Simulation summary

At the r²SCAN level, the coincidence interface of Ru(0001) with N-terminated TiN(111) (matched at 16:13 surface cells, rotated by 13.9°, TiN strained by 0.3% and 0.3%) (remark: not checked against measurements; an idealized interface) shows a cleavage work within the ruthenium, leaving the interfacial ruthenium layer attached of 5.77 J m⁻².